| Crystal | Space group | Case | Functional | Atomic volume [Å³/atom] |
|---|---|---|---|---|
| B$_2$NP | P$\bar{4}$m2 | - | PET-OMat-S (machine-learned potential) | 9 |
| ordered Ga$_{0.75}$Al$_{0.25}$P$_{0.5}$Sb$_{0.5}$ | Cmm2 | under uniaxial strain of +4.5% in the [001] direction | HSE06 | 25 |